Task: estimate the DFT (r2SCAN) result for Ag1 Al2 Pd1 (P4/mmm, No. 123).
Answer: mean Bader basin volume (Pd) 22.6 Å³, mean Bader basin volume (Ag) 21.2 Å³ and mean Bader basin volume (Al) 8.3 Å³

Q: What does DFT (r2SCAN) give for Ga1 S1 Sc2 (Cmcm, No. 63)?
A: The volume is 18.7 Å³/atom.

Task: estimate the DFT (r2SCAN) result for HoCrO4F (C2/m).
Answer: energy of formation -2.89 eV/atom

Q: What does DFT (r2SCAN) give for Ba2SrF6 (Immm)?
A: The shear modulus is 27.7 GPa, the Young's modulus is 72.7 GPa, the Poisson ratio is 0.31, the density is 4.74 g/cm³, the hydrostatic bulk modulus is 64.9 GPa and the universal anisotropy index is 0.00.